Q: What does PBEsol give for rhombohedral PbSnSSe (space group R-3m, No. 166)?
A: The V/N is 26.0 Å3/atom.

Q: What does r2SCAN0 give for tetragonal SrCaZr2O6 (space group I-42m, No. 121)?
A: The calculated E_gap is 6.51 eV.